Crystal	Symmetry	System	Method	Remark	Theoretical bandgap energy [eV]	experiment
Ag₂GeTe₃ (010) surface	Cmc2₁	3.8 Å film	DFT-HSE06	-	1.9	bulk Ag2GeTe3 (phase not stated): band gap 0.25 eV (existence of the compound disputed)
wurtzite SiGe	-	-	DFT-HSE06	-	1.0	Si0.5Ge0.5 (alloy, amorphous): optical gap 1.45 eV (film, hydrogenated a-Si,Ge:H, about 50 at.% Ge, glow discharge, Tauc plot)
Lu₂Te₃ (001) surface	Fddd	12.6 Å film	DFT-HSE06	-	1.8	-
RuFeIr₄ (110) surface	Pmmm	6.5 Å film	TASK	-	0.0	-
BaSrO₄	Pmmm	-	DFT-HSE06	-	3.8	-
Ag2RuBr6	R-3	-	rVV10+SOC	-	0.0	-
RhAuCuZn (110) surface	F4̄3m	8.5 Å film	HSE12s	-	0.0	-
Pd₃In₂As (100) surface	Cmc2₁	11.6 Å film	DFT-r2SCAN	-	0.0	-
LiFePb₂O₆ (001) surface	C2/c	8.5 Å film	DFT-HSE06	not the ground state	0.0	-
Zr₂GaN (112̄0) surface	R3m	9.7 Å film	HISS	-	0.0	-
AuTlBr₄	C2/m	freestanding sheet, 2 layers	DFT-HSE06	-	1.7	-
In	P4132	(001) surface, 4.0 Å film	DFT-PBEsol	-	0.0	bulk In (I4/mmm): band gap 0 eV (a metal, no gap)
MgLa₂N₂ (110) surface	I4/mmm	10.6 Å film	DFT-HSE06	-	0.0	-
Ti₅Ru₆As	-	(001)-oriented slab, about 13 Å thick (on the ordered crystal's own axes), with Mn for the outermost Ti	DFT-HSE06	-	0.0	-
HfZrCuSi₄	-	(001)-oriented slab, about 7 Å thick (on the ordered crystal's own axes)	HISS	-	0.0	-
Mg₂Zn₃SSe₄	Cm	-	DFT-r2SCAN	-	2.4	-